Computed values

At the r²SCAN+D3(BJ)-ATM+SOC level, Fr2Se2S in Cmc21 shows a formation enthalpy of -0.95 eV atom⁻¹. At the WC level, TaPt in R-3m (remark: doubtful: it includes the strain energy of another functional's geometry) shows a formation enthalpy of -0.36 eV atom⁻¹. At the r2SCAN level, Na2NiO2 in P-3m1 shows a formation enthalpy of -1.12 eV atom⁻¹. According to r²SCAN+D3(BJ)-ATM, Mg2Cu3Si in R-3m has a formation enthalpy of -0.23 eV atom⁻¹. At the r2SCAN level, In4Ga3AlP8 in P-4m2 shows a formation enthalpy of -0.45 eV atom⁻¹. At the AM05 level, Na3Ba3P2Sb in P-62m shows a formation enthalpy of -0.78 eV atom⁻¹. At the LAK level, V3Nb3Pt2 in R32 (remark: doubtful: it includes the strain energy of another functional's geometry) shows a formation enthalpy of -0.44 eV atom⁻¹. At the mBEEF level, Ag3InAl2Se6 in I-4 (remark: doubtful: it includes the strain energy of another functional's geometry) shows a formation enthalpy of -0.63 eV atom⁻¹. At the PET-MAD-S 1.6 (machine-learned potential) level, Ga2Al2PBi3 in P3m1 shows a formation enthalpy of -0.08 eV atom⁻¹. According to rVV10, I4BrF3 in Imm2 has a formation enthalpy of -0.90 eV atom⁻¹. According to PBEsol, RbBaAgVSe4 in I-4 has a formation enthalpy of -0.92 eV atom⁻¹. At the optB86b-vdW level, In2AlSb3 in C2221 (remark: doubtful: it includes the strain energy of another functional's geometry) shows a formation enthalpy of -0.09 eV atom⁻¹. At the AM05 level, VReSb4 in Cm shows a formation enthalpy of 0.11 eV atom⁻¹. According to r²SCAN+SOC, ZnSnAsSb in Cc (remark: doubtful: it includes the strain energy of another functional's geometry) has a formation enthalpy of -0.17 eV atom⁻¹. At the rVV10 level, SnAs in C2/m shows a formation enthalpy of -0.05 eV atom⁻¹. At the r2SCAN level, In4GaAs4Sb in I-4m2 shows a formation enthalpy of -0.34 eV atom⁻¹.